First-principles data

molecular O₂ interstitial defect in a-InGaZnO₄ cooled at a rate of 270 K ps⁻¹, void-adjacent site where it sits as triplet O₂ in charge state 0, neither O bonded to a metal
functional: DD-PBE0
remark: a learned potential made the glass; not checked against measurements, and a related check on crystals missed; one site in one model
(2−/0) level's depth below the conduction band minimum: 1.05 eV
(−/0) level's depth below the conduction band minimum: 1.42 eV
(2−/−) level's depth below the conduction band minimum: 0.67 eV